Calculated properties

| crystal | space group | functional | result |
|---|---|---|---|
| SrCa2Au6 | Immm | r2SCAN meta-GGA | quadrupole coupling size (Ca) 0.731 MHz; highest NQR line (Ca) 0.151 MHz |
| cubic Zr4Co2N | Fd-3m, cubic | r2SCAN meta-GGA | quadrupole coupling size (N) 0.090 MHz; highest NQR line (N) 0.068 MHz |
| tetragonal NbNiRhGa | I-4m2, tetragonal | r2SCAN meta-GGA | quadrupole coupling size (Ni) 15.4 MHz; highest NQR line (Ni) 7.72 MHz; field gradient Vzz (Rh) -2.87 ×10²¹ V/m²; field gradient's asymmetry (Rh) 0.00; field gradient Vzz (Ga) 4.97 ×10²¹ V/m²; field gradient's asymmetry (Ga) 0.00 |
| tetragonal HfRhPdZn | I-4m2, tetragonal | r2SCAN meta-GGA | quadrupole coupling size (Zn) 5.01 MHz; highest NQR line (Zn) 1.50 MHz |
| rhombohedral Ti2V3Ni | R-3m, rhombohedral | r2SCAN meta-GGA | quadrupole coupling size (V) 4.35 MHz; highest NQR line (V) 0.926 MHz; field gradient Vzz (Ni) -1.99 ×10²¹ V/m²; field gradient's asymmetry (Ni) 0.00; quadrupole coupling size (Ni) 7.78 MHz; highest NQR line (Ni) 3.89 MHz |
| hexagonal BaZn3 | P6_3/mmc, hexagonal | r2SCAN meta-GGA | quadrupole coupling size (Zn) 5.05 MHz; highest NQR line (Zn) 1.46 MHz |
| MoPt2GeSi2 | Pmc21 | r2SCAN meta-GGA | quadrupole coupling size (Ge) 36.5 MHz; highest NQR line (Ge) 5.95 MHz |
| tetragonal LaNiPdSnAs | P4/nmm, tetragonal | r2SCAN meta-GGA | quadrupole coupling size (Ni) 4.85 MHz; highest NQR line (Ni) 2.42 MHz; field gradient Vzz (Sn) 0.64 ×10²¹ V/m²; field gradient's asymmetry (Sn) 0.00; field gradient Vzz (As) -8.55 ×10²¹ V/m²; field gradient's asymmetry (As) 0.00 |
| rhombohedral K2Pd3Tl | R-3m, rhombohedral | r2SCAN meta-GGA | quadrupole coupling size (Pd) 128 MHz; highest NQR line (Pd) 35.5 MHz; field gradient Vzz (Tl) -48.0 ×10²¹ V/m²; field gradient's asymmetry (Tl) 0.00 |
| SrMnF4 | Cmc21 | r²SCAN+U | quadrupole coupling size (Mn) 17.7 MHz; highest NQR line (Mn) 5.28 MHz |
| tetragonal Gd2RuPt | P4/mmm, tetragonal | r2SCAN meta-GGA | quadrupole coupling size (Ru) 39.0 MHz; highest NQR line (Ru) 11.7 MHz |
| tetragonal Hf2Rh5AlB2 | P4/mbm, tetragonal | r2SCAN meta-GGA | quadrupole coupling size (Al) 1.82 MHz; highest NQR line (Al) 0.546 MHz; field gradient Vzz (B) -0.40 ×10²¹ V/m²; field gradient's asymmetry (B) 0.15; quadrupole coupling size (B) 0.396 MHz; highest NQR line (B) 0.199 MHz |
| trigonal Rb3CaNi2F9 | P-3m1, trigonal | r²SCAN+U | quadrupole coupling size (Ni) 0.141 MHz; highest NQR line (Ni) 0.070 MHz |
| orthorhombic MgCuAl3 | Pnma, orthorhombic | r2SCAN meta-GGA | quadrupole coupling size (Cu) 3.45 MHz; highest NQR line (Cu) 1.93 MHz |
| Zr5RuSb2 | I4/mcm | r2SCAN meta-GGA | quadrupole coupling size (Sb) 194 MHz; highest NQR line (Sb) 52.8 MHz |
| Ba2Pd6BiSb | C2/m | r²SCAN+rVV10 | quadrupole coupling size (Bi) 280 MHz; highest NQR line (Bi) 45.8 MHz; field gradient Vzz (Sb) 11.8 ×10²¹ V/m²; field gradient's asymmetry (Sb) 0.09; quadrupole coupling size (Sb) 155 MHz; highest NQR line (Sb) 46.5 MHz |